An O atom (bonded to 2 In and 1 Ga at 1.82 to 2.20 Å) in amorphous phase of InGaZnO$_4$ (270 K/ps quench) (no defects, quench #4) was studied in LAK on r2SCAN geometries (remark: such values missed their lab check; a learned potential made the glass; the sign means little, as η is near 1), where its nuclear quadrupole coupling constant C_Q of ¹⁷O equals 4.70 MHz.